DFT results

formula, symmetry, case, functional, remark, computed bandgap [eV]
SbNSe, P2₁/c, under biaxial strain of +1% in the (001) plane, HSE06+D3(BJ), -, 1.6
CoNiCu₆, Cmmm, -, HSE06, -, 0.0
Ni₈AuInSn₂, P3m1, -, PBEsol, -, 0.0
HfCr₂N, Cm, -, HSE06, doubtful, 0.0